Within r2SCAN+rVV10, a Sc2O3(100) (Ia-3)/SnTe(100) (Fm-3m) junction is found to have a work of interfacial separation of 1.11 J/m², a shortest interatomic distance across the interface of 2.09 Å and an interface dipole of -1.48 eV.

Within r2SCAN+rVV10, P21/c TaON(100) on Fdd2 Ag2O3(010) is found to have a work of interfacial separation of 1.61 J/m², a shortest interatomic distance across the interface of 1.91 Å and an interface dipole of 0.728 eV.

an Au(111) (Fm-3m)/MgIn2S4(100) (Fd-3m) junction was studied in r2SCAN+rVV10 (remark: this method failed a lab check: work of separation), where its work of interfacial separation equals 0.978 J/m².

Within r2SCAN+rVV10, a Ba2Bi2O5(100) (P21/c)/ZrS2(0001) (P-3m1) junction is found to have a work of interfacial separation of 0.624 J/m², a shortest interatomic distance across the interface of 2.01 Å and an interface dipole of -1.90 eV.